Calculated properties

## (001) InSn2 surface [I4/mmm, no. 139], thickness t = 14.7 Å
r²SCAN results
WF: 4.12 eV

## (001) Al8Ir2W surface [Immm, no. 71], thickness t = 11.0 Å
HSEsol+SOC results
WF: 4.91 eV

## (11-20) O6Ta2V surface [P-31m, no. 162], thickness t = 5.2 Å
GGA-PBEsol results
WF: 4.41 eV

## (110) AuCu4 surface [I4/m, no. 87], thickness t = 12.4 Å
r²SCAN results
WF: 4.31 eV

## (100) MgRu2Sn2 surface [P4/mbm, no. 127], thickness t = 3.7 Å
HSE results
WF: 4.52 eV

## (111) BRh6Ti2 surface [Fm-3m, no. 225], thickness t = 13.5 Å
r²SCAN+rVV10 results
WF: 5.31 eV

## (100) CaGa3Ir surface [I4mm, no. 107], thickness t = 6.3 Å
GGA-PBEsol results
remark: doubtful: the cell's symmetry or starting geometry may have kept it from a lower structure
WF: 3.98 eV

## (110) Sc8Y surface [I4/mmm, no. 139], thickness t = 13.8 Å
r²SCAN results
WF: 2.82 eV

## TaRuCo2 [I4/mmm], (100) surface, 5.5 Å film
HSE results
WF: 4.51 eV

## (100) Nb2Si2W surface [P4/mbm, no. 127], thickness t = 9.8 Å
r²SCAN results
WF: 4.41 eV

## (100) AlNi4Zn surface [C2/m, no. 12], thickness t = 11.5 Å
LDA results
WF: 4.62 eV

## (001) Pd4Ti4Zn surface [I4/mmm, no. 139], thickness t = 7.6 Å
HSE results
WF: 4.02 eV

## (001) Ge2NiPd2V surface [P21/m, no. 11], thickness t = 14.4 Å
GGA-PBEsol results
WF: 4.42 eV

## (110) GaMnRuTa surface [F-43m, no. 216], thickness t = 4.3 Å
HSE results
remark: doubtful
WF: 4.36 eV

## Rh3Ga [Pmmn], (100) surface, 4.4 Å film
HSE results
WF: 4.74 eV

## (110) GeLa4Mg3 surface [P4/mmm, no. 123], thickness t = 11.1 Å
HSE12s results
WF: 3.18 eV